Calculated properties

With HSE, we obtain for orthorhombic Dy2YTaO7 [Cmcm, orthorhombic] (remark: 4f moments left out) a magnetic moment of 0.0 μB per atom. Calculations on Pd7Ag [Fm-3m] with r²SCAN yield a magnetic moment of 0.2 μB per atom. With r²SCAN, we obtain for tetragonal LaZnAl3 [I4mm, tetragonal] a magnetic moment of 0.0 μB per atom. Calculations on tetragonal Ta5Sb4 [I4/m, tetragonal] with r²SCAN yield a magnetic moment of 0.0 μB per atom. Calculations on orthorhombic NaBa3In [Cmcm, orthorhombic] with r2SCAN+rVV10 yield a magnetic moment of 0.0 μB per atom. Calculations on triclinic Bi3NbO7 [P-1, triclinic] with r2SCAN+rVV10 yield a magnetic moment of 0.0 μB per atom. Calculations on γ-Ca2SiO4 [Pnma, orthorhombic] with r²SCAN yield a magnetic moment of 0.0 μB per atom. With r²SCAN, we obtain for FeB-type YCu a magnetic moment of 0.0 μB per atom. With r2SCAN+rVV10, we obtain for monoclinic Ge2AsTe6 [C2/c, monoclinic] a magnetic moment of 0.0 μB per atom. With r²SCAN, we obtain for alpha-ZnP2 [P43212] a magnetic moment of 0.0 μB per atom. Calculations on orthorhombic Mg3CdO4 [Pmn2_1, orthorhombic] with HSE yield a magnetic moment of 0.0 μB per atom. Calculations on rhombohedral LuScO2 [R-3m, rhombohedral] with r²SCAN yield a magnetic moment of 0.0 μB per atom. Calculations on tetragonal LaIrPdGe2 [P4/nmm, tetragonal] with r²SCAN yield a magnetic moment of 0.0 μB per atom. With r2SCAN+rVV10, we obtain for CaHgCd2Se4 [I-42m] a magnetic moment of 0.0 μB per atom. Calculations on orthorhombic Li2MgBr4 [Cmmm, orthorhombic] with r2SCAN+rVV10 yield a magnetic moment of 0.0 μB per atom. With r2SCAN+rVV10, we obtain for tetragonal NbZn2Ga [P4/mmm, tetragonal] a magnetic moment of 0.0 μB per atom. With r2SCAN0, we obtain for cubic CsAlO2 [Fd-3m, cubic] a magnetic moment of 0.0 μB per atom. Calculations on tetragonal Li5Ni2O2F5 [I4/mmm, tetragonal] with r2SCAN+U yield a magnetic moment of 0.0 μB per atom. Calculations on tetragonal ThBC [P4_122, tetragonal] with r²SCAN yield a magnetic moment of 0.0 μB per atom. With r2SCAN+rVV10, we obtain for cubic Sr4GeAs4 [P-43n, cubic] a magnetic moment of 0.0 μB per atom. With r²SCAN, we obtain for cubic Er2Hf2O7 [Fd-3m, cubic] (remark: 4f moments left out) a magnetic moment of 0.0 μB per atom. Calculations on BaCuAs [P63/mmc] with r²SCAN yield a magnetic moment of 0.0 μB per atom. Calculations on monoclinic Cs2ThTe3 [C2/m, monoclinic] with HSE yield a magnetic moment of 0.0 μB per atom. With r²SCAN, we obtain for monoclinic Pb2ScSbO6 [C2/c, monoclinic] a magnetic moment of 0.0 μB per atom. With rev-vdW-DF2, we obtain for orthorhombic Ba2InO [Cmcm, orthorhombic] a magnetic moment of 0.0 μB per atom. With r2SCAN+U, we obtain for orthorhombic HfV2O6 [Pbcn, orthorhombic] a magnetic moment of 0.2 μB per atom. Calculations on rhombohedral AgAlSiO4 [R3c, rhombohedral] with r²SCAN yield a magnetic moment of 0.0 μB per atom. Calculations on tetragonal Os2Al3 [I4/mmm, tetragonal] with r2SCAN+rVV10 yield a magnetic moment of 0.0 μB per atom. With r²SCAN, we obtain for orthorhombic Ba6PtCu [Amm2, orthorhombic] a magnetic moment of 0.0 μB per atom. With r²SCAN, we obtain for monoclinic Rb2PaF7 [C2/c, monoclinic] a magnetic moment of 0.0 μB per atom. Calculations on rhombohedral GaAsF6 [R-3, rhombohedral] with r2SCAN+rVV10 yield a magnetic moment of 0.0 μB per atom. With r²SCAN, we obtain for Zn3Ga2O6 [R3m] a magnetic moment of 0.0 μB per atom.